Calculated properties

HSE06 on r2SCAN geometries gives an O atom (bonded to 2 Ga and 1 Zn; 3.58 Å from the defect) at an O vacancy (charge +2; the missing O was bonded to 3 In and 1 Ga; nearest metals In at 2.0 Å, In at 2.2 Å, Ga at 2.8 Å, In at 2.8 Å and In at 3.5 Å) in InGaZnO4 quenched into the amorphous state at 270 K ps⁻¹ (remark: such values missed their lab check; a learned potential made the glass; the structure isn't a minimum in HSE06; includes a lasting rearrangement of the glass) a C_Q(¹⁷O) of 4.60 MHz.

HSE06-D3(BJ)//r2SCAN+rVV10 predicts that the reaction O-H* + O-AlCl2* → (O)2AlCl* + HCl (later ligand exchange; following O-H* + AlCl3 → O-AlCl2* + HCl; the grafted Al is bonded to one O and one OH of the surface) on alpha-cristobalite SiO2 (101) surface, single silanol coverage 4.9 /nm² (1.63 nm² cell) (remark: r2SCAN+rVV10 missed its lab check on barriers; a lower path may exist) has an activation energy Ea of 1.30 eV, a ΔE‡_rev (adsorbed products) of 0.04 eV and a maximum uphill energy along the full pathway through desorption, from any state to any later one of 1.50 eV.